Computed values

CaZnSn in C2/m by PET-MAD-S 1.6 (machine-learned potential) => formation energy -0.54 eV per atom